First-principles data

Compound; Space group; Theory; Formation energy [eV per atom]
tetragonal GaRhSr; P4/nmm, #129; r2SCAN; -0.70